Computed values

## Mo (Im-3m), interstitial O, 108-site supercell
r2SCAN meta-GGA results
max. elastic dipole eigenvalue P_max: 28.9 eV